Calculated properties

Q: What does HISS give for a Si vacancy with added 4 H near the interface of nitrided SiO2 on 4H-SiC(11-20) (distance 2.2 Å from interface 1 into 4H-SiC) (remark: one site in one model; a metastable level in HSE06; the same calculation in HSE06 missed its lab check)?
A: The transition level above valence band of 4H-SiC (+2/+1) is 0.10 eV.

Task: estimate the TASK result for V_O near the Al2O3/4H-SiC(0001) interface (2.2 Å into amorphous Al2O3 from interface 2 (C face, (000-1), of 4H-SiC), site bonded to 3 Al) (remark: one site in one model; a metastable level in HSE06; includes a wider rearrangement of the stack; the same calculation in HSE06 missed its lab check).
Answer: transition level above valence band of 4H-SiC (+1/0) 1.48 eV